Computed values

At the r2SCAN shifted to the HSE06 gap level, KGeIO₆ (P312) shows a n_∞ of 1.73, an electronic part of the relative permittivity (ε_el) of 2.99, a refractive index at a wavelength of 589 nm of 1.75, a birefringence Δn at long wavelengths of 0.068, a refractive-index anisotropy at 589 nm of 0.074 and an Abbe coefficient of 43. According to r2SCAN+rVV10 shifted to the HSE06 gap, CeBiBr6 (C2/m) has a n_∞ of 1.90, an electronic part of the relative permittivity (ε_el) of 3.60, a refractive index at a wavelength of 589 nm of 1.94, a birefringence Δn at long wavelengths of 0.061, a refractive-index anisotropy at 589 nm of 0.068 and an Abbe coefficient of 34. At the r2SCAN shifted to the HSE06 gap level, YBe2B4O8(BO3) (Pna21) shows a n_∞ of 1.63, an electronic part of the relative permittivity (ε_el) of 2.67, a refractive index at a wavelength of 589 nm of 1.64, a birefringence Δn at long wavelengths of 0.016, a refractive-index anisotropy at 589 nm of 0.017 and an Abbe coefficient of 79. According to r2SCAN+rVV10 shifted to the HSE06 gap, BiSr₂Cs₂Sb (P4mm) has a n_∞ of 2.51, an electronic part of the relative permittivity (ε_el) of 6.30, a refractive index at a wavelength of 589 nm of 3.26, a birefringence Δn at long wavelengths of 0.016, a refractive-index anisotropy at 589 nm of 0.217 and a threshold energy for direct absorption of 1 per micrometer of 2.07 eV. According to r2SCAN shifted to the HSE06 gap, TlK₃F₄ (Amm2) has a n_∞ of 1.60, an electronic part of the relative permittivity (ε_el) of 2.55, a refractive index at a wavelength of 589 nm of 1.62, a birefringence Δn at long wavelengths of 0.002, a refractive-index anisotropy at 589 nm of 0.002 and an Abbe coefficient of 30. According to r2SCAN+rVV10 shifted to the HSE06 gap, FeSn₂C₆N₆ (P-3) has a n_∞ of 1.99, an electronic part of the relative permittivity (ε_el) of 3.98, a refractive index at a wavelength of 589 nm of 2.05, a birefringence Δn at long wavelengths of 0.102, a refractive-index anisotropy at 589 nm of 0.115 and an Abbe coefficient of 25. At the r2SCAN shifted to the HSE06 gap level, CsTlZrF6 (P312) shows a n_∞ of 1.51, an electronic part of the relative permittivity (ε_el) of 2.28, a refractive index at a wavelength of 589 nm of 1.53, a birefringence Δn at long wavelengths of 0.025, a refractive-index anisotropy at 589 nm of 0.025 and an Abbe coefficient of 46. According to r2SCAN+U+rVV10 shifted to the HSE06 gap, MnF₄ (Cmce) has a n_∞ of 1.84, an electronic part of the relative permittivity (ε_el) of 3.38, a refractive index at a wavelength of 589 nm of 1.90, a birefringence Δn at long wavelengths of 0.119, a refractive-index anisotropy at 589 nm of 0.115 and an Abbe coefficient of 16. At the r2SCAN shifted to the HSE06 gap level, UCsO₃F (P2₁/m) shows a n_∞ of 1.83, an electronic part of the relative permittivity (ε_el) of 3.34, a refractive index at a wavelength of 589 nm of 1.88, a birefringence Δn at long wavelengths of 0.125, a refractive-index anisotropy at 589 nm of 0.113 and an Abbe coefficient of 23. According to r2SCAN shifted to the HSE06 gap, Ag7NbS6 (P1) has a n_∞ of 2.84, an electronic part of the relative permittivity (ε_el) of 8.07, a refractive index at a wavelength of 589 nm of 3.41, a birefringence Δn at long wavelengths of 0.139, a refractive-index anisotropy at 589 nm of 0.272 and a threshold energy for direct absorption of 1 per micrometer of 1.66 eV. According to r2SCAN+rVV10 shifted to the HSE06 gap, FrGdZnTe3 (Cmcm) has a n_∞ of 2.55, an electronic part of the relative permittivity (ε_el) of 6.48, a refractive index at a wavelength of 589 nm of 2.86, a birefringence Δn at long wavelengths of 0.164, a refractive-index anisotropy at 589 nm of 0.303 and a threshold energy for direct absorption of 1 per micrometer of 2.29 eV. According to r2SCAN+rVV10 shifted to the HSE06 gap, C₄H₁₀SeSn (P2₁/c) has a n_∞ of 1.80, an electronic part of the relative permittivity (ε_el) of 3.23, a refractive index at a wavelength of 589 nm of 1.83, a birefringence Δn at long wavelengths of 0.084, a refractive-index anisotropy at 589 nm of 0.095 and an Abbe coefficient of 31. At the r2SCAN shifted to the HSE06 gap + spin-orbit coupling level, BiNa₂IO₆ (P2₁/c) shows a n_∞ of 2.12, an electronic part of the relative permittivity (ε_el) of 4.51, a refractive index at a wavelength of 589 nm of 2.24, a birefringence Δn at long wavelengths of 0.022, a refractive-index anisotropy at 589 nm of 0.028 and an Abbe coefficient of 11. According to r2SCAN shifted to the HSE06 gap, Zn₂CdBaF₈ (P-1) has a n_∞ of 1.50, an electronic part of the relative permittivity (ε_el) of 2.26, a refractive index at a wavelength of 589 nm of 1.51, a birefringence Δn at long wavelengths of 0.022, a refractive-index anisotropy at 589 nm of 0.023 and an Abbe coefficient of 79. At the r2SCAN shifted to the HSE06 gap level, IrSbAs (P21/c) shows a n_∞ of 4.17, an electronic part of the relative permittivity (ε_el) of 17.3, a refractive index at a wavelength of 589 nm of 4.88, a birefringence Δn at long wavelengths of 0.289, a refractive-index anisotropy at 589 nm of 0.283 and a threshold energy for direct absorption of 1 per micrometer of 1.48 eV. At the r2SCAN shifted to the HSE06 gap level, Au₃Dy₃Sb₄ (I-43d) (remark: 4f levels left out) shows a n_∞ of 4.59, an electronic part of the relative permittivity (ε_el) of 21.1, a refractive index at a wavelength of 589 nm of 5.37, a threshold energy for direct absorption of 1 per micrometer of 1.26 eV, a theoretical offset of the absorption onset above the band gap of 0.31 eV and a threshold energy for direct absorption of 10 per micrometer of 1.62 eV.